MACE-MPA-0 (machine-learned potential) gives the (100) surface of ZrIrCu in #63 (t_film = 8.4 Å) a specific surface energy of 1.8 J m⁻². HSE gives the (110) surface of chalcopyrite CuBSe2 (t_film = 7.4 Å) a specific surface energy of 0.2 J m⁻². vdW-DF-cx predicts that the (100) surface of PdAu4Ag3 in #139 (t_film = 8.1 Å) (remark: doubtful: it includes the strain energy of another functional's geometry) has a specific surface energy of 1.5 J m⁻². rMS-RPBEl predicts that the (010) surface of SrPt2SnAs in #11 (t_film = 8.9 Å) (remark: doubtful: it includes the strain energy of another functional's geometry) has a specific surface energy of 0.7 J m⁻².